{"formula": "Ni₃Pd₃CoMn", "sg": "P4mm", "xc": "DFT-PBE", "net spin moment [μB per atom]": 1.05}
{"formula": "NiPt₂Fe", "sg": "P4/mmm", "xc": "DFT-PBE", "net spin moment [μB per atom]": 1.19}
{"formula": "NaSmS2", "sg": "R-3m", "xc": "DFT-PBE", "net spin moment [μB per atom]": 1.25}
{"formula": "Ni₃Co₃FeMn", "sg": "R3̄m", "xc": "DFT-PBE", "net spin moment [μB per atom]": 1.40}
{"formula": "Ni₆CoMn", "sg": "P4/mmm", "case": "-0.8% biaxial strain in the (001) plane", "xc": "AM05", "net spin moment [μB per atom]": 1.09}
{"formula": "ordered Mn₂Ga₀.₅Al₀.₅B₂", "sg": "Cmmm", "xc": "DFT-PBEsol", "net spin moment [μB per atom]": 0.14}
{"formula": "ScTiO₃", "sg": "R3c", "xc": "WC", "net spin moment [μB per atom]": 0.15}
{"formula": "MnCoLiO₄", "sg": "Imma", "xc": "DFT-r2SCAN", "net spin moment [μB per atom]": 0.43}
{"formula": "FeNa₂F₅", "sg": "C2/c", "xc": "DFT-r2SCAN", "net spin moment [μB per atom]": 0.00}
{"formula": "Bi₂NiAuTl₂", "sg": "Pna2₁", "xc": "DFT-PBE", "net spin moment [μB per atom]": 0.00}
{"formula": "NbZrHfVO₈", "sg": "I4̄", "case": "at 6 GPa", "xc": "AM05", "net spin moment [μB per atom]": 0.17}
{"formula": "CoBC", "sg": "P6̄m2", "case": "at 3 GPa", "xc": "DFT-PBEsol", "net spin moment [μB per atom]": 0.53}
{"formula": "inverse spinel Fe₃O₄", "case": "on the lattice of Ga3O4", "xc": "DFT-PBE", "net spin moment [μB per atom]": 1.99, "observed": "unstrained Fe3O4 (magnetite, Fd-3m): saturation moment per atom = 0.586 μB (0 K)"}
{"formula": "ordered Hf₀.₅Ti₀.₅NbO₄", "sg": "Cmm2", "case": "-1.5% uniaxial strain along [001]", "xc": "DFT-PBEsol", "net spin moment [μB per atom]": 0.09}
{"formula": "VSnS4", "sg": "P3m1", "case": "-0.75% biaxial strain in the (0001) plane", "xc": "DFT (LDA)", "net spin moment [μB per atom]": 0.17}
{"formula": "IrCdSr₃O₆", "sg": "R3̄c", "xc": "DFT-r2SCAN", "net spin moment [μB per atom]": 0.09}
{"formula": "CoNiSi", "sg": "Amm2", "xc": "DFT-r2SCAN", "net spin moment [μB per atom]": 0.33}
{"formula": "EuSi₃", "sg": "P4/mmm", "xc": "DFT (LDA)", "net spin moment [μB per atom]": 0.00}
{"formula": "β-FeB", "xc": "DFT-PBE", "net spin moment [μB per atom]": 0.58, "observed": "saturation moment per atom = 0.56 μB (FeB type, bulk magnetic measurements)"}
{"formula": "MnPTe₃", "sg": "C2/m", "xc": "HSEsol", "net spin moment [μB per atom]": 0.93}
{"formula": "Fe₂CuAuAs₂", "sg": "P4̄m2", "xc": "DFT-PBE", "net spin moment [μB per atom]": 0.72}
{"formula": "VLi₃Na₂O₅", "sg": "C2/c", "xc": "PBE+U", "net spin moment [μB per atom]": 0.00}
{"formula": "KLaRu2O6", "sg": "P4/mmm", "case": "-2.4% uniaxial strain along [001]", "xc": "DFT-PBE", "remark": "doubtful", "net spin moment [μB per atom]": 0.00}
{"formula": "MnCaO₃", "sg": "Pm3̄m", "xc": "PW91", "remark": "not the ground state", "net spin moment [μB per atom]": 0.60}
{"formula": "MnO₂", "sg": "P4₂nm", "case": "at 4 GPa", "xc": "r²SCAN+rVV10", "net spin moment [μB per atom]": 0.00}
{"formula": "Mg₂GeCo₃O₆", "sg": "P3m1", "case": "on the lattice of Mg2CdCo3O6", "xc": "DFT-PBE", "net spin moment [μB per atom]": 0.75}
{"formula": "Fe4Ir2PtNi", "sg": "C2/m", "xc": "DFT-PBEsol", "net spin moment [μB per atom]": 1.44}
{"formula": "Hf₂SiRuN₄", "sg": "Pmmm", "xc": "DFT-PBE", "net spin moment [μB per atom]": 0.09}
{"formula": "Ni₃PtCo₂Fe₂", "sg": "Pmm2", "case": "-2.4% uniaxial strain along [100], other dimensions held", "xc": "DFT-PBE", "net spin moment [μB per atom]": 1.41}
{"formula": "AlCo", "sg": "R3̄m", "case": "spins alternating (10-11) planes", "xc": "DFT (LDA)", "net spin moment [μB per atom]": 0.00}
{"formula": "Rh₈FeMg₃O₁₆", "sg": "Cm", "xc": "DFT-r2SCAN", "net spin moment [μB per atom]": 0.14}
{"formula": "DyBi2O4Br", "sg": "P4/mmm", "xc": "DFT-PBEsol", "net spin moment [μB per atom]": 0.63}